First-principles data

Task: estimate the LAK ΔSCF on r²SCAN geometries result for a Ga atom (neighbours O at 1.85, 1.86, 2.02 and 2.09 Å; H at 1.72 Å; nearest metal Zn at 2.91 Å; 1.72 Å from the defect) at interstitial H (charge -1; as H on metal; nearest metals Ga at 1.7 Å, Zn at 1.7 Å, Zn at 3.4 Å, In at 3.6 Å and Zn at 3.6 Å) in amorphous InGaZnO4 of low density (4.75 g/cm³) (remark: not checked against measurements; a learned potential made the glass; usually not the lowest form at this charge; without the cell's charged background, about 0.2 eV higher per unit of positive charge).
Answer: ΔEB(Ga 2p) with respect to the pristine-film Ga average -0.47 eV